compound & space group & method & electron effective mass [electron masses] \\
\hline
NbOTe$_4$Cl$_4$ & P$\bar{1}$, triclinic & r²SCAN+rVV10 & 0.66 \\